Calculated properties

TaSi2 [P6_222, #180], interstitial Li (Li_{i}) diffusion by r2SCAN meta-GGA → magnetic moment of Li (at the transition state) 0.0 μB, relaxation volume (at the transition state) 13.4 Å³, shortest Li-Si distance (at the transition state) 2.07 Å, shortest Li-Ta distance (at the transition state) 2.42 Å
excess Li atom in non-crystalline Ti37Al27C36, optimized from starting points in the largest free-volume pockets, avg. over sites by r2SCAN meta-GGA (remark: a learned potential made the glass) → magnetic moment of Li (at the easiest hop's saddle) 0.0 μB, distance from Li to its nearest atom (at the easiest hop's saddle) 2.14 Å